Calculated properties

Calculations on Ga4As3P (space group P-43m) (on the lattice of In4As3P) with GFN1-xTB (tight binding) (remark: without LO-TO splitting) yield a highest zone-center phonon frequency of 221 cm-1.
Calculations on HfCSi4N8 (space group Pm, No. 6) with GFN1-xTB (tight binding) (remark: doubtful) yield a mean electron effective mass of 4.88 m_e.
Calculations on Ga6PAs5 (space group P3m1, No. 156) with PBEsol yield a lowest optical phonon at the zone centre (negative if imaginary) of 40.97 cm⁻¹.
With r2SCAN, we obtain for TaNbSb2O10 (space group Pm) a density of 5.864 g/cm³, a mean distance to the nearest neighbour of 1.912 Å, a lattice constant a of 3.833 Å, a lattice constant b of 3.850 Å, a lattice constant c of 13.00 Å and a β of the conventional cell of 90.13 °.
Calculations on ReVS2Se2 (space group P3m1, No. 156) with PBE yield a density of states within about 0.2 eV of the Fermi level of 0.806 states/eV per atom.
With PBEsol, we obtain for ZrCrN2 (space group P4/mmm) a volume of 11 Å³/atom.
As measured, unstrained ZnS (8H, P63mc) has a band gap of 3.83 eV. Calculations on 8H-zinc monosulfide (space group P6_3mc, No. 186) (biaxially strained by +2% in the (0001) plane) with LDA yield a calculated smallest direct gap of 1.778 eV.
Calculations on WSe3 (tungsten triselenide) (space group P2_1/c, No. 14) with PBE yield a volume of 34 Å³/atom.
Calculations on HfSSe (space group C2/m, No. 12) (under 1.5 GPa) with GW (G₀W₀@PBE) (remark: doubtful: the step to a band edge, which was taken from another method's bands, may not hold here) yield a calculated band gap of 0.8 eV.
Calculations on chalcopyrite magnesium silicon diphosphide (space group I-42d, No. 122) (biaxially strained by -1.5% in the (001) plane) with PBE yield a mean electron effective mass of 0.35 m_e.
Calculations on ZrVH3 (space group Cmcm, No. 63) with MACE-MPA-0 (machine-learned potential) (remark: doubtful: it relaxed to a cell whose proportions differ from the given one's by over 8%; without LO-TO splitting) yield a highest zone-center phonon frequency of 1486 cm-1.
With WC, we obtain for Pb2SnRuO6 (space group P4/mmm) a spin polarisation near the Fermi level of 9.96 %.
With PET-OMAD-S (machine-learned potential), we obtain for ZrNb7N8 (space group C2/m) (remark: without LO-TO splitting) a highest zone-center phonon frequency of 608 cm-1.
With PBE, we obtain for RbLiPb2Cl6 (space group P4/mmm, No. 123) (under 3 GPa) a lattice constant a of 5.458 Å, a lattice constant c of 11.01 Å, a density of 3.641 g/cm³ and a mean distance to the nearest neighbour of 2.939 Å.
Calculations on PdSi (space group P213) with PET-MAD-S 1.6 (machine-learned potential) yield a lowest optical phonon at the zone centre (negative if imaginary) of 90.49 cm⁻¹.
Calculations on AlBNP (space group P-6m2, No. 187) with PET-OMat-S+D3(BJ) (machine-learned potential) yield a volume of 14 Å³/atom.